First-principles data

According to r²SCAN, an In atom (bonded to 6 O; 2.76 Å from the defect) at interstitial H (charge +1; as a hydroxyl; nearest metals Zn at 2.5 Å, Zn at 2.5 Å, Zn at 2.5 Å, In at 2.7 Å and In at 2.8 Å) in a-InZnO (In:Zn = 1:1) (remark: such values missed their lab check, which had only other elements; a learned potential made the glass; includes a lasting rearrangement of the glass) has a quadrupole coupling constant C_Q of ¹¹⁵In of -103 MHz and an asymmetry parameter η of the electric field gradient tensor of 0.87.
According to rev-vdW-DF2, solid Al(C8H7F3NO2)3 (C8H7F3NO2 has SMILES Cc1nc(C=C([O-])C(F)(F)F)oc1C) (molecular crystal, space group Pbca, 8 formula units per primitive cell) has a mean distance between bonded aluminum and oxygen atoms of 1.878 Å, a mean distance between bonded aluminum and nitrogen atoms of 2.034 Å, a nearest F–C distance between neighboring molecules of 2.99 Å, a nearest F–H distance between neighboring molecules of 2.45 Å and a nearest C–H distance between neighboring molecules of 2.77 Å.
At the HSE06 on r²SCAN+rVV10 geometries level, the polar Pca2₁ phase of Hf0.5Zr0.5O2 with 12.5 cat.% Ce (clamped to the polar phase's (001) plane at +2% biaxial strain, in its own lowest orientation, one quasi-random Hf14Zr14Ce4O64 cell) (remark: not checked against measurements) shows a theoretical band gap (counting any defect levels) of 3.80 eV.
At the one-shot HSE06 on r²SCAN+rVV10 orbitals and geometries level, a free-standing (100) film of 6 cation layers cut from body-centred tetragonal (P42/mnm) ZnO (indexed on a 5.5 × 5.5 × 3.3 Å cell, 2×1 cell, with 4 H2O taken up on each face per 36 Å² cell) (remark: not checked against measurements; some molecules are loosely bound and turn easily; sensitive to the arrangement of H; the k-mesh can miss a band edge) shows a χ (bulk CBM, two-surface average) of 4.33 eV.
According to rev-vdW-DF2, the reaction HN(CH3)2* → N(CH3)2* + H* on Al-terminated γ-TiAl(110) precovered with 17.5 Al per nm² (1.37 nm² cell) (remark: this method missed its lab check on clean surfaces' barriers) has an Ea from the adsorbed reactant of 0.84 eV, an Ea of the reverse step, with the products adsorbed apart as the reference of 1.22 eV, an energy of the activated complex relative to the reactant in the gas phase of -0.27 eV and a transition-state energy relative to that on the clean surface, both referenced to the gas phase of -0.18 eV.
At the PBEsol ΔSCF on r²SCAN+rVV10 geometries level, a surface Si atom (bonded to 2 Si and Ge, and to O of the adsorbate; 0.7 Å below the adsorbate-free surface's top heavy atom) beside intact adsorbed HCOOH on bare Si0.5Ge0.5(100), with buckled dimers (p(2×2)) (coverage 0.82 per nm²) (remark: one random arrangement of the alloy) shows a binding energy Eb of the silicon 2p3/2 level with respect to the vacuum level of the surface without adsorbates (calibrated to one measured line) of 105.10 eV and a ΔEB(Si 2p3/2) relative to the substrate line of 0.81 eV.
At the r²SCAN+rVV10 with HSE06 band edges level, a substitutional Si impurity at the Se site in ordered GeSe0.25S0.75 in P-1 (an ordered alloy) (remark: a further charge may be stable) shows a lowest stable charge state of -2 e.
According to transition-state theory with Eckart tunneling on ωB97M-V//ωB97X-D3(BJ), the gas-phase conversion of SiH2I2 to SiHI2OC(CH3)(O) via protonolysis by CH3C(O)OH with release of H2 (remark: this method missed its lab check on rates) has a log10 of the per-collision reaction probability at 100 °C in the high-pressure limit of -16.4, a log10 of the per-collision reaction probability at 200 °C in the high-pressure limit of -14.3, a log10 of the per-collision reaction probability at 300 °C in the high-pressure limit of -12.9 and a log10 of the per-collision reaction probability at 400 °C in the high-pressure limit of -11.9.
At the r²SCAN+rVV10//rev-vdW-DF2 level, H2 adsorbed on (110)-oriented, Al/Ir-terminated IrAl after prior adsorption of 4.9 I atoms per nm² (1.02 nm² cell) (remark: the same calculation in rev-vdW-DF2 missed its lab check on clean surfaces; it may split as it lands) shows an E_ads (negative if bound) of -0.07 eV and a weakening of adsorption relative to the clean surface (positive if weaker) of -0.03 eV.
At the scalar-relativistic PBE0 level, the lanthanum–lead neutral-atom pair in isolation (lowest electronic state found, relative to the separate atoms) (remark: not checked against measurements) shows a pair interaction energy at an interatomic distance of 0.9 Å of 600.4 eV, a pair interaction energy at an interatomic distance of 1 Å of 382.2 eV and a pair interaction energy at an interatomic distance of 1.1 Å of 248.3 eV.
At the optB88-vdW//rev-vdW-DF2 level, Cl transfer to the surface (MoOCl* → MoO* + Cl*) on the Si-terminated Mo3Si(110) slab with a preadsorbed O layer of 11.8 atoms nm⁻² (1.35 nm² cell) (remark: the same calculation in rev-vdW-DF2 missed its lab check on clean surfaces' barriers; the surface itself rearranges; the layer rearranges into a higher form than its reference, and a lower one may exist; the layer has a lower arrangement that the search missed; the barrier may be too high, as the path starts above the reactants' lowest state) shows an Ea from the adsorbed reactant of 1.66 eV.
At the DD-r²SCAN level, substitutional Re in diamond (C) (net spin 1 μB at charge 0 and 0 μB at charge -1) (remark: such values missed their lab check) shows an E_rel (q = 0, from the q = -1 geometry) of 0.03 eV, a Huang-Rhys parameter for charge state 0, from the relaxed geometry of charge state -1 of 0.35, an effective phonon energy ħΩ in charge state 0, along the 0/-1 configuration coordinate of 89 meV, an E_rel (q = -1, from the q = 0 geometry) of 0.03 eV, a Huang-Rhys parameter for charge state -1, from the relaxed geometry of charge state 0 of 0.36 and an effective phonon energy ħΩ in charge state -1, along the 0/-1 configuration coordinate of 91 meV.